Calculations on SrFe2OS2 (Pmmn) with DFT-r2SCAN yield an effective electron mass in the c direction of 4.7 m₀, an electron effective mass m_e* along the a direction of 4.8 m₀ and an electron effective mass along the b axis of 16 m₀.
Calculations on MgRhCuAu (Pmmm) with DFT-r2SCAN yield an unscreened intraband plasma energy of 5.46 eV, a lowest of the three principal unscreened plasma energies of 5.06 eV, a −Re(ε)/Im(ε) at a wavelength of 633 nm of 0.30, a solar absorptance α_s (opaque) of 38 %, a daylight transmission at 10 nm thickness of 27 % and a bandwidth of hyperbolic dispersion of 0.00 eV.
Calculations on NaUCl6 (C2/m) with r2SCAN+rVV10 yield an average electron effective mass of 8.10 m₀.
With DFT-r2SCAN, we obtain for Co3SnTe5 (P2/m) a 5s orbital population per Te atom (occupied states) of 1.8, a mean energy of the filled tellurium 5s states measured from the Fermi level of -12.11 eV, a 5p orbital population per Te atom (occupied states) of 4.2 and a mean energy of the filled tellurium 5p states measured from the Fermi level of -3.98 eV.
With DFT-r2SCAN, we obtain for Ti4FePt5 (P4/mmm) an electric field gradient V_zz at Fe of -3.53 ×10²¹ V/m² and a η_Q(Fe) of 0.00.
With DFT-r2SCAN, we obtain for LuNpPO (Pmc21) a ΔH_f of -2.1 eV atom⁻¹.
With r2SCAN+U, we obtain for Tutton's salt Cs2Ni(SO4)2·6H2O a ratio of bulk modulus to shear modulus of 2.87, a longitudinal wave velocity of 3.78 km s⁻¹, a transverse sound velocity of 1.84 km s⁻¹, an average sound speed v_avg of 2.07 km s⁻¹, a Debye temperature T_D of 273 K and a κ_ph,min of 0.81 W/(m·K).
With DFT-r2SCAN, we obtain for LaPt2Cu (R-3m) an average Bader volume of La of 21.0 Å3, an average Bader volume of Pt of 23.1 Å3 and an average Bader volume of Cu of 13.7 Å3.
Calculations on Ca5Pt2Sn (I4/mcm) with DFT-r2SCAN yield a B_0 of 43 GPa.
Calculations on Fe6Ge5 (C2/m) with DFT-r2SCAN yield a calculated density of 8.00 g/cm³.
Calculations on Y4Mg3Rh (P4/mmm) with DFT-r2SCAN yield a ΔH_f of -0.3 eV atom⁻¹.
Calculations on Zr6RuSn2 (P-62m) with DFT-r2SCAN yield a density of states at the Fermi level of 1.13 per eV per atom.
Calculations on Fe2Co (Cmmm) with DFT-r2SCAN yield an average Bader charge of Fe of 0.10 e and an average Bader charge of Co of -0.19 e.
With DFT-r2SCAN, we obtain for La2Ir3Al5 (Ibam) a Re ε_r at 633 nm wavelength of 2.8 and a dielectric loss factor ε″ at 633 nm wavelength of 16.
With DFT-r2SCAN, we obtain for Ca2MgPt2Ge3 (Cm) an absorptive part of the interband relative permittivity at 0.5 eV of 51, an absorptive part of the interband relative permittivity at 0.75 eV of 33, an absorptive part of the interband relative permittivity at 1 eV of 24, an absorptive part of the interband relative permittivity at 1.25 eV of 25, an absorptive part of the interband relative permittivity at 1.5 eV of 18 and an absorptive part of the interband relative permittivity at 2 eV of 16.
With r2SCAN+U, we obtain for ZnMn(CO3)2 (R-3) a B_0 of 123 GPa.
Calculations on Sc4Pd2PtAg (R-3m) with DFT-r2SCAN yield a density of states at the Fermi level of 0.57 per eV per atom.
With DFT-r2SCAN, we obtain for Ti2CoGa2 (I41/amd) an average imaginary part of the interband relative permittivity (800–2500 nm) of 23.
Calculations on Eu5Sn3S12 (Pmc21) with DFT-HSE06 yield a calculated band gap in one spin channel of 1.73 eV.
Calculations on SrLaMg2Rh (P4/mmm) with DFT-r2SCAN yield an average imaginary part of the interband relative permittivity (800–2500 nm) of 23.
With DFT-r2SCAN, we obtain for BaPd12Si6 (R-3m) a Pd–Si nearest-neighbor distance of 2.39 Å and a Ba–Pd nearest-neighbor distance of 3.55 Å.
Calculations on NiSn6Bi (C2/m) with DFT-r2SCAN yield an atomic volume of 29 Å3/atom.
With r2SCAN+rVV10, we obtain for RbSm2Ag3Se5 (Cmcm) an electron effective mass along the b axis of 0.21 m₀, an effective electron mass in the c direction of 0.25 m₀ and an electron effective mass m_e* along the a direction of 0.26 m₀.
Calculations on Ca2Rh5Ga2Si (P4/mbm) with DFT-r2SCAN yield a Rh–Ga nearest-neighbor distance of 2.44 Å, a Rh–Si nearest-neighbor distance of 2.54 Å and a Ca–Ga nearest-neighbor distance of 2.83 Å.